Relaxed structures from a DFT study of the reaction Cu(hfac)(vtms)* → Cu(CF3C(O)CC(CF3)O)(vtms)* + H* on Al-terminated θ-CuAl2(001) precovered with 13.7 H per nm²

They can include metastable forms and reference structures, such as a clean host or a free molecule. Learned potentials proposed many of the starting structures, and made any amorphous part.

A slab (Al80Cu30H25), relaxed in rev-vdW-DF2 with the first 60 atoms held:
135
Lattice="13.5152 0 0 0 13.5152 0 0 0 27.5" pbc="T T F"
Al 2.275 0.068 6
Al 5.474 0.428 6
Al 13.447 2.275 6
Al 3.131 2.635 6
Al 7.681 2.771 6
Al 10.88 3.131 6
Al 5.338 4.978 6
Al 8.537 5.338 6
Al 13.087 5.474 6
Al 2.771 5.834 6
Al 10.744 7.681 6
Al 0.428 8.041 6
Al 4.978 8.177 6
Al 8.177 8.537 6
Al 2.635 10.384 6
Al 5.834 10.744 6
Al 10.384 10.88 6
Al 0.068 11.24 6
Al 8.041 13.087 6
Al 11.24 13.447 6
Cu 0 0 7.218
Cu 9.461 1.352 7.218
Cu 5.406 2.703 7.218
Cu 1.352 4.055 7.218
Cu 10.812 5.406 7.218
Cu 6.758 6.758 7.218
Cu 2.703 8.109 7.218
Cu 12.164 9.461 7.218
Cu 8.109 10.812 7.218
Cu 4.055 12.164 7.218
Al 3.987 0.924 8.435
Al 7.186 1.284 8.435
Al 11.736 1.419 8.435
Al 1.419 1.779 8.435
Al 9.393 3.627 8.435
Al 12.591 3.987 8.435
Al 3.627 4.122 8.435
Al 6.826 4.482 8.435
Al 1.284 6.33 8.435
Al 4.482 6.69 8.435
Al 9.033 6.826 8.435
Al 12.232 7.186 8.435
Al 6.69 9.033 8.435
Al 9.889 9.393 8.435
Al 0.924 9.529 8.435
Al 4.122 9.889 8.435
Al 12.096 11.736 8.435
Al 1.779 12.096 8.435
Al 6.33 12.232 8.435
Al 9.529 12.591 8.435
Cu 0 0 9.653
Cu 9.461 1.352 9.653
Cu 5.406 2.703 9.653
Cu 1.352 4.055 9.653
Cu 10.812 5.406 9.653
Cu 6.758 6.758 9.653
Cu 2.703 8.109 9.653
Cu 12.164 9.461 9.653
Cu 8.109 10.812 9.653
Cu 4.055 12.164 9.653
Al 5.651 0.367 10.721
Al 13.457 2.265 10.655
Al 13.078 5.561 10.722
Al 2.925 5.779 10.692
Al 5.014 8.234 10.734
Al 3.126 2.577 10.752
Al 7.695 2.828 10.815
Al 0.417 8.048 10.797
Al 8.22 8.514 10.845
Al 2.548 10.416 10.77
Al 10.435 10.949 10.753
Al 10.572 3.222 10.887
Al 5.533 4.924 10.947
Al 8.528 5.379 10.9
Al 10.818 7.62 10.907
Al 5.873 10.789 10.885
Al 0.036 11.249 10.913
Al 8.203 13.046 10.908
Al 11.213 13.45 10.876
Al 2.248 13.486 10.899
H 12.14 2.761 11.657
Cu 5.443 2.669 12.088
Cu 1.352 4.027 12.088
Cu 10.763 5.388 12.137
Cu 6.814 6.866 12.128
Cu 2.701 8.076 12.072
Cu 12.219 9.463 12.112
Cu 8.128 10.735 12.131
Cu 9.475 1.374 12.169
Cu 4.058 12.096 12.186
Cu 13.467 13.475 12.153
Al 1.196 6.326 12.835
Al 3.985 1.001 12.896
Al 1.385 1.778 12.938
Al 9.943 9.252 12.857
Al 4.244 9.731 12.864
Al 12.613 4.091 12.998
Al 3.631 4.167 13.014
Al 4.352 6.591 13.044
Al 7.227 1.29 13.078
Al 1.01 9.45 13.113
H 8.295 12.034 13.092
Al 11.746 1.222 13.274
Al 8.99 6.547 13.443
Al 12.231 11.627 13.38
Al 6.353 11.921 13.446
Al 1.766 12.298 13.426
Al 9.604 3.581 13.476
H 7.996 4.235 13.522
H 6.08 6.685 13.548
Al 7.032 8.967 13.52
H 4.435 12.906 13.562
H 10.563 11.918 13.714
H 6.633 0.009 13.972
H 2.743 1.485 14.011
H 12.255 2.714 14.003
H 13.446 6.538 13.965
H 9.543 8.136 14.018
H 5.324 9.204 14.019
H 1.542 10.717 14.041
Al 6.498 3.665 14.056
Al 12.478 8.004 14.059
Al 9.636 13.297 14.055
H 7.262 2.187 14.593
H 0.466 8.731 14.608
H 11.184 0.515 14.71
H 8.732 6.041 14.942
H 6.188 11.286 14.905
H 12.787 11.399 14.874
H 2.077 12.9 14.881
H 10.001 3.284 14.998
H 7.458 8.717 15.038
H 5.955 4.389 15.361
H 11.61 7.753 15.365
H 8.821 13.159 15.414
